At the DFT (r2SCAN) level, Cu4CoGe2S7 in C2 shows an electron density of states mass of 3.4 m_e, an effective density of conduction states at 300 K of 1.5e+20 per cm³, a distance to the next conduction band of its spin of 0.03 eV, a hole mass of 0.89 m_e, a hole density of states mass of 1.2 m_e and an effective density of valence states at 300 K of 3.1e+19 per cm³.
According to DFT (r2SCAN), the neodymium molybdenum oxide Nd2Mo4O15 in P-1 has an electron density of states mass of 8.9 m_e, an effective density of conduction states at 300 K of 6.7e+20 per cm³, a distance to the next conduction band of 0.29 eV, a hole mass of 13 m_e, a hole density of states mass of 10 m_e and an effective density of valence states at 300 K of 7.9e+20 per cm³.
According to r2SCAN+rVV10, (C6H10N2)Br2 in P-1 has an electron density of states mass of 3.6 m_e, an effective density of conduction states at 300 K of 1.7e+20 per cm³, a distance to the next conduction band of 0.21 eV, a hole mass of 4.3 m_e, a hole density of states mass of 7.2 m_e and an effective density of valence states at 300 K of 4.8e+20 per cm³.
At the r2SCAN+rVV10 level, Cs2AtBr7 in I4/mmm shows an electron density of states mass of 7.6 m_e, an effective density of conduction states at 300 K of 5.3e+20 per cm³, a distance to the next conduction band of 0.00 eV, a hole mass of 0.29 m_e, a hole density of states mass of 5.1 m_e and an effective density of valence states at 300 K of 2.9e+20 per cm³.